gas-phase dissociative ionization e⁻ + SnMe2(iPr) → SnMe(iPr) + CH3⁺ + 2 e⁻ | ωB97M-V//ωB97X-D3(BJ) (remark: not checked against measurements) | thermochemical threshold energy at 0 K: 11.48 eV
the gas-phase dissociative ionization e⁻ + AlH3(thf) → AlH2(thf)⁺ + H + 2 e⁻, thf: tetrahydrofuran | r²SCAN-D4//ωB97X-D3(BJ) (remark: not checked against measurements) | thermochemical threshold energy at 0 K: 8.68 eV
ionizing collision of an electron with a free MoH(CO) molecule producing Mo(CO) + H⁺ + 2e | CCSD(T)//ωB97X-D3(BJ) (remark: not checked against measurements) | thermochemical threshold energy at 0 K: 16.46 eV
gas-phase dissociative ionization e⁻ + SiMe3(SH) → SiMe3 + SH⁺ + 2 e⁻ | B2GP-PLYP-D3(BJ)//ωB97X-D3(BJ) (remark: not checked against measurements) | thermochemical threshold energy at 0 K: 14.27 eV
reaction RhF(CO)3(g) + e⁻ → Rh(CO)3⁺(g) + F(g) + 2e⁻ | ωB97M-V//ωB97X-D3(BJ) (remark: not checked against measurements) | thermochemical threshold energy at 0 K: 11.60 eV
gas-phase dissociative ionization e⁻ + Mo(PMe3)2 → Mo(PMe3)⁺ + PMe3 + 2 e⁻ | r²SCAN-D4//ωB97X-D3(BJ) (remark: not checked against measurements) | thermochemical threshold energy at 0 K: 5.71 eV
gas-phase DEA reaction IrClBr2 + e⁻ → IrBr2 + Cl⁻ | r²SCAN-D4//ωB97X-D3(BJ) (remark: not checked against measurements) | thermochemical threshold energy at 0 K: -0.77 eV
reaction AsH(OH)(g) + e⁻ → As(OH)⁺(g) + H(g) + 2e⁻ | r²SCAN-D4//ωB97X-D3(BJ) (remark: not checked against measurements) | thermochemical threshold energy at 0 K: 11.34 eV